First-principles data

monoclinic InGaPSb in Pm, No. 6 (-1.5% uniaxial strain along [100]) was studied in DFT-PBEsol, where its unit-cell parameter a equals 5.901 Å, its length of lattice vector b equals 4.241 Å, its cell length c equals 8.525 Å, its volumetric mass density equals 5.250 g/cm^3, its average nearest-neighbour interatomic distance equals 2.502 Å and its distance from antimony to the closest atom in its first coordination shell equals 2.596 Å.
Within DFT-r2SCAN, trigonal GaAlN2 in P3m1, No. 156 (-0.8% biaxial strain in the (0001) plane) is found to have a unit-cell parameter a of 3.122 Å, a cell length c of 15.33 Å, a volumetric mass density of 4.803 g/cm^3, an average nearest-neighbour interatomic distance of 1.904 Å, a distance from aluminum to the closest atom in its first coordination shell of 1.890 Å and a maximum first-shell Al–neighbour separation r_max of 1.898 Å.